Li4SeS (P4/mmm) / WC / enthalpy of mixing ΔH_mix from the Fm-3m end members Li2S and Li2Se: 5.965 meV per atom